DFT results

## tetragonal Ir10Cu2Au18Be10Al5 (space group No. 87)
DFT (r2SCAN) results
crystal density: 15.52 g/cm3
decomposition energy ΔE_d (compound minus competing phases): 10 meV per atom
crystal binding energy relative to isolated atoms: 4.80 eV/atom
D(E_F): 0.18 per eV per atom

## hexagonal Zn3BN3 (space group No. 176)
DFT (r2SCAN) results
crystal density: 4.86 g/cm3
crystal binding energy relative to isolated atoms: 3.94 eV/atom